DFT results

a-InGaZnO₄ (cooling rate 3 K/ps), Ga atom (bonded to 5 O; 2.52 Å from the defect) at interstitial H (charge +1; as a hydroxyl; nearest metals Ga at 2.5 Å, Zn at 2.7 Å, Zn at 2.7 Å, In at 2.8 Å and Zn at 2.8 Å) by r2SCAN (remark: not checked against measurements; a learned potential made the glass; without the cell's charged background, about 0.2 eV higher per unit of positive charge; with the core hole its sign may differ) -> initial-state Ga 1s core-level shift (CLS) from the mean Ga binding energy in the defect-free film 0.10 eV, ΔEB(Ga 1s, initial state) with respect to the same site in the defect-free cell 0.23 eV